Sn5ZnO6 [Pm], sheet, 2 layers by PBE+D3(BJ) (remark: doubtful) → electron affinity χ 3.06 eV
WMoS₂Se₂ [Pm, #6], 2D sheet, 3 layers by PBE+D3(BJ) (remark: doubtful) → electron affinity χ 5.67 eV
wurtzite AlN (101̄0), 13.5 Å film by DFT (PBEsol) → electron affinity χ 3.01 eV [expt.: AlN (P63mc): electron affinity 1.9 eV]
In₃PAsSb (010) [Imm2, #44], 4.4 Å film by PW91 → electron affinity χ 3.80 eV